DFT results

Q: What does SCAN give for Co2PtNi (space group Cmmm) (-2.25% uniaxial strain along [001])?
A: The net spin moment is 1.2 Bohr magnetons per atom.

Task: estimate the WC result for B2 CoSi.
Answer: net spin moment 0.2 Bohr magnetons per atom

Q: What does PBE+U give for K2VW5O18 (space group Cmmm)?
A: The net spin moment is 0.0 Bohr magnetons per atom.

Task: estimate the DFT-PBEsol result for CuPF4 (space group Cmmm) (at 8 GPa).
Answer: net spin moment 0.0 Bohr magnetons per atom

Task: estimate the DFT-PBE result for Na2MnF4 (space group I4/mmm).
Answer: net spin moment 0.0 Bohr magnetons per atom

Q: What does optB88-vdW give for Ta5CrC6 (space group C2/m)?
A: The net spin moment is 0.2 Bohr magnetons per atom.

Q: What does DFT (LDA) give for MgGe2TiTe5 (space group P3m1) (+2.25% shear strain between [1-100] and [0001])?
A: The net spin moment is 0.0 Bohr magnetons per atom.

Q: What does DFT-PBEsol give for a sheet of FeCoO4?
A: The net spin moment is 0.5 Bohr magnetons per atom.